First-principles data

Formula & Space group & System & Method & Remark & Result \\
\hline
wurtzite indium(III) phosphide & - & tantalum dopant on an indium site (Ta_{In}), 1 in every 18 substituted & M05-2X & - & total spin moment per cell 2 μB; largest atomic spin magnetic moment 1.234 μB \\
cubic barium disilicide (BaSi₂) & P4₃32, cubic & beryllium dopant on a silicon site (Be_{Si}), x_Be = 12.5% & AM05 & - & total spin moment per cell 0.082 μB; largest atomic spin magnetic moment 0.010 μB \\
rhombohedral Zn₃In₂Se₆ & R3, rhombohedral & zirconium dopant on an indium site (Zr_{In}) (site 2 of 2), 1 in every 6 substituted & DFT (LDA) & doubtful & total spin moment per cell 0.244 μB; largest atomic spin magnetic moment 0.111 μB \\
tetragonal Ti₂WCo & P4/mmm, tetragonal & neutral vacancy on the cobalt sublattice (V_{Co}), 32-atom simulation cell & DFT (PBEsol) & doubtful & total spin moment per cell 0.000 μB \\
monoclinic AgRhF₄ & P2₁/c, monoclinic & neutral silver antisite on the rhodium site (Ag_{Rh}), 24-atom simulation cell & DFT (r2SCAN) & - & total spin moment per cell 1.927 μB; largest atomic spin magnetic moment 0.422 μB \\
monoclinic Mg₃Cd₄S₆Se & Cm, monoclinic & bismuth dopant on a sulfur site (Bi_{S}) (site 2 of 6), 1 in every 12 substituted & DFT (r2SCAN) & - & total spin moment per cell 1 μB; largest atomic spin magnetic moment 0.338 μB \\
rhombohedral strontium hafnate (SrHfO₃) & R3̄c, rhombohedral & niobium dopant on a hafnium site (Nb_{Hf}), 1 in every 6 substituted & DFT (r2SCAN) & - & total spin moment per cell 1 μB; largest atomic spin magnetic moment 0.515 μB \\
Tl2O & R-3m & neutral Tl vacancy (site 1 of 2), 24-atom cell & r2SCAN+rVV10 & - & total spin moment per cell 1 μB; largest atomic spin magnetic moment 0.168 μB \\
M-yttrium tantalate & - & hydrogen dopant on an oxygen site (H_{O}) (3-fold site), 1 in every 16 substituted & DFT (PBEsol) & - & total spin moment per cell 1 μB \\
rhombohedral Ga₄Al₂PAs₅ & R3, rhombohedral & neutral vacancy on the aluminum sublattice (V_{Al}) (site 2 of 2), 48-atom simulation cell & r2SCAN+rVV10 & doubtful: the moment doesn't fit the electron count, so bands are partly filled on this k-mesh & total spin moment per cell 2.25 μB; largest atomic spin magnetic moment 0.256 μB \\
rhombohedral K₅F₄Cl & R3̄m, rhombohedral & neutral vacancy on the fluorine sublattice (V_{F}) (site 1 of 2), 40-atom simulation cell & DFT (PBEsol) & - & total spin moment per cell 1 μB; largest atomic spin magnetic moment 0.021 μB \\
Cs3H2F & P-3m1 & neutral F vacancy, 24-atom cell & DFT (PBEsol) & - & total spin moment per cell 0.999 μB; largest atomic spin magnetic moment 0.022 μB \\
cubic Rb₂SeCl₆ & Fm3̄m, cubic & tungsten dopant on a selenium site (W_{Se}), 1 in every 4 substituted & DFT (LDA) & - & total spin moment per cell 2 μB; largest atomic spin magnetic moment 1.518 μB \\
tetragonal Sr₂CuGaO₃S & P4/nmm, tetragonal & tin dopant on a gallium site (Sn_{Ga}), x_Sn = 25% & DFT (PBEsol) & doubtful & total spin moment per cell 0.250 μB; largest atomic spin magnetic moment 0.032 μB \\
orthorhombic scandium vanadate (ScVO₄) & Cmcm, orthorhombic & titanium dopant on a vanadium site (Ti_{V}), 1 in every 6 substituted & DFT (PBEsol) & - & total spin moment per cell 1 μB; largest atomic spin magnetic moment 0.183 μB \\
Cs2Fe2TeI7 & P1 & far pair & TASK & not the ground state & total spin moment per cell 18 μB; largest atomic spin magnetic moment 3.778 μB \\
chalcopyrite silver aluminium sulfide & I4̄2d, tetragonal & hafnium dopant on a silver site (Hf_{Ag}), 1 in every 8 substituted & DFT (PBEsol) & doubtful: the moment doesn't fit the electron count, so bands are partly filled on this k-mesh & total spin moment per cell 2.704 μB; largest atomic spin magnetic moment 0.815 μB \\
rhombohedral ordered MgGa₀.₅Al₁.₅O₄ & R3m, rhombohedral & nitrogen dopant on an oxygen site (N_{O}) (next to 3 Al and 1 Mg), 1 in every 32 substituted & DFT (r2SCAN) & - & total spin moment per cell 1 μB; largest atomic spin magnetic moment 0.607 μB \\
orthorhombic Al₂SnO₅ & Cmcm, orthorhombic & gallium dopant on a tin site (Ga_{Sn}), 1 in every 6 substituted & r2SCAN+rVV10 & - & total spin moment per cell 1 μB; largest atomic spin magnetic moment 0.229 μB \\
ilmenite-type CuVO₃ & R3̄, rhombohedral & tantalum dopant on a copper site (Ta_{Cu}), 1 in every 8 substituted & LDA+U & - & total spin moment per cell 4 μB; largest atomic spin magnetic moment 0.983 μB \\
tetragonal RbLiTe & P4/nmm, tetragonal & barium dopant on a rubidium site (Ba_{Rb}), 1 in every 16 substituted & r2SCAN+D3(BJ) & doubtful: the moment doesn't fit the electron count, so bands are partly filled on this k-mesh & total spin moment per cell 0.751 μB; largest atomic spin magnetic moment 0.200 μB \\
rhombohedral CoSnF₆ & R3̄, rhombohedral & iron dopant on a cobalt site (Fe_{Co}), 1 in every 4 substituted & DFT (r2SCAN) & - & total spin moment per cell 13 μB; largest atomic spin magnetic moment 3.640 μB \\
chalcopyrite magnesium silicon phosphide & - & niobium dopant on a silicon site (Nb_{Si}), 1 in every 10 substituted & DFT (PBEsol) & - & total spin moment per cell 0.997 μB; largest atomic spin magnetic moment 0.554 μB \\
CuBS2 & I-42d & Se substituting for B, 1 in 10 & optB88-vdW & - & total spin moment per cell 1 μB; largest atomic spin magnetic moment 0.230 μB \\
tetragonal SrTiO3 & I4/mcm & As substituting for Ti, 1 in 8 & DFT (PBEsol) & doubtful & total spin moment per cell 0.259 μB; largest atomic spin magnetic moment 0.047 μB \\
In6P4AsSb & P3m1 & neutral Sb-on-In antisite (site 5 of 6), 36-atom cell & N12 & doubtful & total spin moment per cell 0.189 μB; largest atomic spin magnetic moment 0.025 μB \\
orthorhombic KLaTi₂O₆ & Imm2, orthorhombic & neutral potassium antisite on the lanthanum site (K_{La}), 40-atom simulation cell & DFT (r2SCAN) & - & total spin moment per cell 2 μB; largest atomic spin magnetic moment 0.129 μB \\
monoclinic ordered Sn₀.₃Ge₀.₁Si₀.₆ & Cm, monoclinic & phosphorus dopant on a silicon site (P_{Si}) (site 3 of 6), 1 in every 18 substituted & DFT (r2SCAN) & doubtful & total spin moment per cell 0.374 μB; largest atomic spin magnetic moment 0.036 μB \\
olivine-type cobalt(III) phosphate & - & magnesium dopant on a cobalt site (Mg_{Co}), 1 in every 8 substituted & r2SCAN+rVV10 & not the ground state & total spin moment per cell 29 μB; largest atomic spin magnetic moment 3.095 μB \\
SbTeCl & - & neutral tellurium antisite on the chlorine site (Te_{Cl}) in a sheet, 36-atom simulation cell & DFT (r2SCAN) & - & total spin moment per cell 1 μB; largest atomic spin magnetic moment 0.220 μB \\
InGa5Al2N8 & P-4m2 & Si substituting for N (next to 1 Al and 3 Ga), 1 in 16 & DFT (r2SCAN) & - & total spin moment per cell 1 μB; largest atomic spin magnetic moment 0.220 μB \\
monoclinic TlCr₅Se₈ & C2/m, monoclinic & neutral selenium antisite on the chromium site (Se_{Cr}) (site 1 of 3), 28-atom simulation cell & DFT (PBEsol) & doubtful: it relaxed to a cell whose proportions differ from the given one's by over 8% & total spin moment per cell 28 μB; largest atomic spin magnetic moment 2.946 μB \\